Task: estimate the HSE06 on r2SCAN geometries result for an O atom (bonded to 3 In and 1 Zn; 2.89 Å from the defect) at an O vacancy holding one H (charge +1; as H on metal; the missing O was bonded to 3 In and 1 Zn; nearest metals Zn at 1.8 Å, In at 2.1 Å, In at 2.5 Å, In at 2.6 Å and Zn at 3.6 Å) in amorphous oxide with a metal composition of In:Ga:Zn = 3:1:2 (remark: such values missed their lab check; a learned potential made the glass; the sign means little, as η is near 1).
Answer: NQCC C_Q for ¹⁷O -2.82 MHz

Q: What does r2SCAN meta-GGA give for an O atom (bonded to 3 Ga at 1.80 to 1.94 Å) in indium gallium oxide (amorphous, 1 In per 5 Ga) (quenched sample no. 2, free of defects) (remark: such values missed their lab check; a learned potential made the glass)?
A: The NQCC C_Q for ¹⁷O is 4.97 MHz and the EFG asymmetry parameter η is 0.61.

Q: What does r2SCAN with semicore states give for an O atom (bonded to 3 In at 2.07 to 2.12 Å) in amorphous In-Ga-Zn oxide (In:Ga:Zn = 2:1:1) (defect-free, quenched sample 4) (remark: such values missed their lab check; a learned potential made the glass)?
A: The NQCC C_Q for ¹⁷O is -3.69 MHz.

Task: estimate the LAK on r2SCAN geometries result for an O atom (of a hydroxyl; neighbours Zn at 1.97 Å (which has 4 O), Zn at 2.17 Å (4 O), In at 2.20 Å (5 O); H at 0.970 Å; 0.97 Å from the defect) at interstitial H (charge +1; as a hydroxyl; nearest metals Zn at 2.4 Å, In at 2.6 Å, Zn at 2.6 Å, Zn at 2.8 Å and In at 2.9 Å) in a-InGaZnO$_4$ at a low density of 5.24 g/cm³ (remark: such values missed their lab check; a learned potential made the glass).
Answer: NQCC C_Q for ¹⁷O -6.71 MHz and EFG asymmetry parameter η 0.40